{"formula": "CH3 on CH2CHCH2/Mo(321) at a precoverage of 2.7 CH2CHCH2/nm²", "case": "cell cross-section 1.11 nm^2", "xc": "rev-vdW-DF2", "shortest bond from adsorbate C to surface Mo [Å]": 2.25, "longest C-H bond length within the adsorbate [Å]": 1.13}